Simulation summary

Within r2SCAN+rVV10, a freestanding HfO2 membrane with (111) faces and 4 cation layers, derived from the centrosymmetric Pbcn polymorph (indexed on a 4.9 × 5.7 × 5.2 Å cell, bare) (remark: not checked against measurements; it may have no barrier to the lower form; only metastable; the k-mesh can miss a band edge) is found to have a mean ionization potential (IP) of the top and bottom surfaces of 7.04 eV, an EA (average of both surfaces) of 2.48 eV and a theoretical Eg (counting any surface states) of 4.56 eV.
Within one-shot HSE06 on r2SCAN+rVV10 orbitals and geometries, an unsupported 5-cation-layer ZrO2 (211) slab cleaved from the antipolar Pbca phase (indexed on a 10.1 × 5.3 × 5.1 Å cell, at -1.5% biaxial strain, bare) (remark: not checked against measurements; the k-mesh can miss a band edge) is found to have a mean ionization potential (IP) of the top and bottom surfaces of 7.92 eV, an EA (average of both surfaces) of 2.71 eV and a theoretical Eg (counting any surface states) of 5.21 eV.
a free-standing (111) slab of polar orthorhombic (Pca21) Hf0.5Zr0.5O2 with 4 cation layers (polar axis c, Hf and Zr in alternate planes, bare) was studied in one-shot HSE06 on r2SCAN+rVV10 orbitals and geometries (remark: not checked against measurements; the k-mesh can miss a band edge), where its ionisation potential at the positive polar surface equals 6.46 eV, its ionisation potential at the negatively polarised face equals 7.96 eV, its Eea (positively polarised face) equals 2.04 eV, its depth of the conduction band minimum below the vacuum level of the negative polar face equals 3.54 eV and its theoretical Eg (counting any surface states) equals 4.42 eV.